1. RbY2AgS4 (P-6m2): DFT-PBEsol conduction-band effective mass 0.68 m₀